Computed values

Q: What does PET-OMat-S+D3(BJ) (machine-learned potential) give for Cs2SnBr4I2 in I4/mmm (remark: without LO-TO splitting)?
A: The highest optical phonon frequency at Γ is 192 cm-1.

Q: What does EAM (force field) give for Mg$_5$Zr$_4$ in I4/mmm (remark: without LO-TO splitting)?
A: The highest optical phonon frequency at Γ is 286 cm-1.

Task: estimate the PET-MAD-S 1.6 (machine-learned potential) result for BaCuBi in P-6m2 (remark: without LO-TO splitting).
Answer: highest optical phonon frequency at Γ 151 cm-1

Q: What does PET-OMAD-S (machine-learned potential) give for BaAl$_2$Sn$_2$ in P4/nmm (remark: without LO-TO splitting)?
A: The highest optical phonon frequency at Γ is 270 cm-1.

Q: What does PET-MAD-S 1.6 (machine-learned potential) give for Ru2ZnAl3 in P4/mmm (remark: without LO-TO splitting)?
A: The highest optical phonon frequency at Γ is 419 cm-1.

Task: estimate the PBEsol result for Sn5S6 in C2/m (remark: without LO-TO splitting).
Answer: highest optical phonon frequency at Γ 243 cm-1

Task: estimate the PET-OMat-S (machine-learned potential) result for Mn$_6$Ga$_5$Al in Cmmm (remark: without LO-TO splitting).
Answer: highest optical phonon frequency at Γ 306 cm-1

Q: What does MACE-MPA-0 (machine-learned potential) give for V2MoGe6 in C222 (remark: without LO-TO splitting)?
A: The highest optical phonon frequency at Γ is 260 cm-1.

Task: estimate the PET-OMat-S (machine-learned potential) result for SrAgCrTe$_3$ in P2$_1$/m (remark: without LO-TO splitting).
Answer: highest optical phonon frequency at Γ 204 cm-1

Q: What does MACE-MPA-0 (machine-learned potential) give for ScCu4P2 in R-3m (remark: without LO-TO splitting)?
A: The highest optical phonon frequency at Γ is 278 cm-1.

Q: What does PET-OMat-S (machine-learned potential) give for TaNb$_4$Se$_2$S$_2$ in C2/m (remark: without LO-TO splitting)?
A: The highest optical phonon frequency at Γ is 342 cm-1.

Q: What does PET-OMat-S (machine-learned potential) give for TaCrAlC in P-6m2 (remark: without LO-TO splitting)?
A: The highest optical phonon frequency at Γ is 642 cm-1.

Task: estimate the PBEsol result for Fe$_4$Co$_4$Ni$_5$ in I4/m (remark: without LO-TO splitting).
Answer: highest optical phonon frequency at Γ 283 cm-1

Task: estimate the SevenNet-l3i5 (machine-learned potential) result for InAl2As2Sb in I-4m2 (remark: without LO-TO splitting).
Answer: highest optical phonon frequency at Γ 342 cm-1

Q: What does PET-OMat-S (machine-learned potential) give for TaCo6Si6 in P6/mmm (remark: without LO-TO splitting)?
A: The highest optical phonon frequency at Γ is 485 cm-1.

Task: estimate the PBEsol result for CaIrGaAl in R3m (remark: without LO-TO splitting).
Answer: highest optical phonon frequency at Γ 363 cm-1